Simulation summary

Calculations on tetragonal TiCo$_{2}$Al$_{2}$ [No. 139] (under an applied pressure of 4 GPa) with optB86b-vdW yield a volume of 12.8 Å³/atom.
With DFT (PBEsol), we obtain for monoclinic SnSi$_{6}$C [No. 6] ((100) biaxial strain, ε = -0.75%) a volume of 18.1 Å³/atom.
Calculations on trigonal In$_{3}$BN$_{3}$P [No. 156] with HISS yield a volume of 14.4 Å³/atom.
With HISS+SOC, we obtain for Na2HgSnSSe3 [Cm] a volume of 29.3 Å³/atom.